{"compound": "AlGaZnSO3", "space_group": "P1", "method": "SevenNet-0 (machine-learned potential)", "bulk modulus B [GPa]": 78}
{"compound": "In3NaSb2Te2", "space_group": "P-4m2", "method": "DFT (PBEsol)", "bulk modulus B [GPa]": 30}
{"compound": "ordered BeZn0.5Cd0.5S2", "space_group": "Pm", "method": "MACE-MPA-0 (machine-learned potential)", "bulk modulus B [GPa]": 72}
{"compound": "Zn2YSrSi2", "space_group": "P-3m1", "method": "MACE-MPA-0 (machine-learned potential)", "bulk modulus B [GPa]": 64}
{"compound": "MgCa2NAs", "space_group": "P4/mmm", "method": "DFT-LDA", "bulk modulus B [GPa]": 79}
{"compound": "SrPtCu4", "space_group": "P-6m2", "method": "PET-OMAD-S (machine-learned potential)", "bulk modulus B [GPa]": 106}
{"compound": "ZrCaK2S4", "space_group": "P2/m", "method": "DFT (PBEsol)", "bulk modulus B [GPa]": 46}
{"compound": "Nb3Rh", "space_group": "Fm-3m", "method": "r2SCAN meta-GGA", "bulk modulus B [GPa]": 209}